r2SCAN+rVV10 run on Be₃HgS₂Te₂ in R3m, rhombohedral finished: ΔH_f = -0.6 eV/atom
PBEsol run on Ga₂SiSe in I4̄2d, tetragonal finished: ΔH_f = -0.2 eV/atom
r2SCAN+D3(BJ) run on InNaCs₂Br₅Cl in I4mm, tetragonal finished: ΔH_f = -1.9 eV/atom
r²SCAN run on CaLiBN₂ in I4̄m2, tetragonal finished: ΔH_f = -1.1 eV/atom